{"formula": "tetragonal MgZr2Cu2(111)", "sg": "P4/mbm", "xc": "DFT-r2SCAN", "specific surface energy [J/m2]": 1.71}
{"formula": "orthorhombic Zr2GaSi3(112)", "sg": "Pmma", "xc": "DFT-r2SCAN", "specific surface energy [J/m2]": 1.69}